First-principles data

Task: estimate the RPBE//rev-vdW-DF2 result for the reaction Ti(CH3)2Cp2* → Ti(CH2)(CH3)Cp2* + H* on Si-terminated TiSi(210) (axes b < c < a) (remark: the barrier may be too low, as DFT didn't follow the whole path).
Answer: energy of the transition state relative to the gas-phase reactant 1.50 eV

Q: What does optB88-vdW//rev-vdW-DF2 give for the reaction Ru(acac)3* → Ru(acac)2* + acac* on Ru(0001) (acac: acetylacetonate) (remark: the same calculation in rev-vdW-DF2 missed its lab check; DFT didn't follow the whole path)?
A: The energy of the transition state relative to the gas-phase reactant is -2.86 eV.

Q: What does rev-vdW-DF2 give for the reaction SiI3N(C(CH3)(NCH3))(CH3)* → Me-amd* + SiI3* on Si-terminated MnP-type RhSi(011) (axes b < a < c) (Me-amd: N,N'-dimethylacetamidinate) (remark: this method missed its lab check; only an estimate, as no saddle converged; a reactant or product has no intact minimum; further bonds break past the saddle)?
A: The energy of the transition state relative to the gas-phase reactant is -0.95 eV.

Q: What does optB88-vdW//rev-vdW-DF2 give for CO2(ads) → CO(ads) + O(ads) on tetragonal MoSi2(112) (Si termination, O precoverage 7.3 nm⁻²) (slab area 1.24 × 10⁻¹⁴ cm² per cell) (remark: the same calculation in rev-vdW-DF2 missed its lab check on clean surfaces' barriers; the layer has a lower arrangement that the search missed; the surface itself rearranges; counts from the reactant's rearranged layer; the top may be too high, as its layer is in a higher form than the reactant's; may include a further rebuilding of the surface; any barrier to entering the layer is left out; only an estimate, as no saddle converged)?
A: The energy of the transition state relative to the gas-phase reactant is -0.93 eV.

Q: What does RPBE//rev-vdW-DF2 give for Al(CH3)3* → Al(CH3)2* + CH3* on Al-terminated θ-CuAl2(001) with 21.9 preadsorbed Cu atoms per nm² (slab area 1.46 × 10⁻¹⁴ cm² per cell) (remark: the layer has a lower arrangement that the search missed; the barrier may be too high, as the path starts above the reactants' lowest state; the surface itself rearranges; counts from the reactant's rearranged layer; the top may be too high, as its layer is in a higher form than the reactant's; the layer is metastable)?
A: The energy of the transition state relative to the gas-phase reactant is 0.36 eV and the energy of the transition state less that on the clean surface, both relative to the gas is 0.28 eV.

Q: What does RPBE//rev-vdW-DF2 give for the reaction AlClI2* → AlI2* + Cl* on Al/Co-terminated CoAl(110)?
A: The energy of the transition state relative to the gas-phase reactant is -1.02 eV.

Task: estimate the RPBE//rev-vdW-DF2 result for Ir(111): C2H6* → 2 CH3* (remark: only an estimate, as no saddle converged).
Answer: energy of the transition state relative to the gas-phase reactant 2.37 eV

Q: What does r2SCAN+rVV10//rev-vdW-DF2 give for the reaction Mo(C6H6)2* → Mo(C6H6)* + C6H6* on Mo(110) precovered with 4.6 H per nm² (1.75 nm² cell) (remark: the same calculation in rev-vdW-DF2 missed its lab check on clean surfaces' barriers; a lower path, on which other bonds change too, may exist; the path may rise further; any barrier to entering the layer is left out; only an estimate, as no saddle converged)?
A: The energy of the transition state relative to the gas-phase reactant is -1.08 eV.

Q: What does optB88-vdW//rev-vdW-DF2 give for the reaction SiI3N(C(CH3)(NCH3))(CH3)* → SiI2N(C(CH3)(NCH3))(CH3)* + I* on Si-terminated CoSi2(111) (remark: the same calculation in rev-vdW-DF2 missed its lab check)?
A: The energy of the transition state relative to the gas-phase reactant is -0.65 eV.

Task: estimate the RPBE//rev-vdW-DF2 result for SiI3CH3* → CH3* + SiI3* on Si-terminated C54-TiSi2(111) (remark: only an estimate, as no saddle converged).
Answer: energy of the transition state relative to the gas-phase reactant 1.82 eV

Task: estimate the r2SCAN+rVV10//rev-vdW-DF2 result for the reaction Rh(acac)3* → Rh(CH3C(O)CHC(CH2)O)(acac)2* + H* on Rh(111) precovered with 23.5 B per nm² (1.57 nm² cell, acac: acetylacetonate) (remark: the same calculation in rev-vdW-DF2 missed its lab check on clean surfaces' barriers; the layer has a lower arrangement that the search missed; the surface itself rearranges; the search may have missed a lower arrangement of the layer; the slab's lower magnetic state isn't used).
Answer: energy of the transition state relative to the gas-phase reactant -0.74 eV

Q: What does r2SCAN+rVV10//rev-vdW-DF2 give for SiH3I(ads) → SiH3(ads) + I(ads) on Ti5Si3(0001) with mixed Si/Ti termination (remark: the same calculation in rev-vdW-DF2 missed its lab check; run without spin, with rev-vdW-DF2's change with spin added; the program warned about an electronic state; it probably has a faster way to split)?
A: The energy of the transition state relative to the gas-phase reactant is -2.49 eV.

Task: estimate the RPBE//rev-vdW-DF2 result for SiCl2I2(ads) → SiClI2(ads) + Cl(ads) on NiSi(111) with mixed Ni/Si termination (remark: a lower path, on which other bonds change too, may exist; only an estimate, as no saddle converged).
Answer: energy of the transition state relative to the gas-phase reactant 1.00 eV

Task: estimate the r2SCAN+rVV10//rev-vdW-DF2 result for the splitting of surface-bound Si2H6 into 2 surface-bound SiH3 fragments on the ruthenium/silicon-terminated (110) face of CsCl-type RuSi (remark: the same calculation in rev-vdW-DF2 missed its lab check; it probably has a faster way to split).
Answer: energy of the transition state relative to the gas-phase reactant -2.06 eV

Task: estimate the optB88-vdW//rev-vdW-DF2 result for the reaction Ni(iPr-amd)2* → Ni(CH3CH(CH2)NC(CH3)NCH(CH3)CH3)(iPr-amd)* + H* on Al/Ni-terminated NiAl(110) precovered with 0.6 iPr-amd per nm² (1.64 nm² cell, iPr-amd: N,N'-diisopropylacetamidinate) (remark: the same calculation in rev-vdW-DF2 missed its lab check on clean surfaces' barriers).
Answer: energy of the transition state relative to the gas-phase reactant -0.97 eV

Task: estimate the optB88-vdW//rev-vdW-DF2 result for Si2H6(a) → SiH3SiH2(a) + H(a) on the Si-terminated (10-12) face of TaSi2 (remark: the same calculation in rev-vdW-DF2 missed its lab check; it probably has a faster way to split; the saddle is mainly another motion than the bond's breaking; further bonds break past the saddle).
Answer: energy of the transition state relative to the gas-phase reactant -0.98 eV

Task: estimate the RPBE//rev-vdW-DF2 result for loss of one H atom from adsorbed SiH2Br2 to the surface, forming SiHBr2* and H*, on Si-terminated WSi2(112) in the tetragonal phase.
Answer: energy of the transition state relative to the gas-phase reactant 0.87 eV

Task: estimate the r2SCAN+rVV10//rev-vdW-DF2 result for the reaction SiH2I2* → SiH2I* + I* on Cu(111) (remark: the same calculation in rev-vdW-DF2 missed its lab check; it probably has a faster way to split).
Answer: energy of the transition state relative to the gas-phase reactant -2.60 eV

Task: estimate the optB88-vdW//rev-vdW-DF2 result for the reaction CH3NH2* → CH2NH2* + H* on Sc/Si-terminated ScSi(010) (axes c < a < b) (remark: the same calculation in rev-vdW-DF2 missed its lab check).
Answer: energy of the transition state relative to the gas-phase reactant 0.00 eV

Q: What does r2SCAN+rVV10//rev-vdW-DF2 give for the reaction Ir(C2H4)2(Cp)* → Ir(cyclo[CCHCHCHCH])(C2H4)2* + H* on Si-terminated IrSi(011) (axes b < a < c) (remark: the same calculation in rev-vdW-DF2 missed its lab check)?
A: The energy of the transition state relative to the gas-phase reactant is -0.83 eV.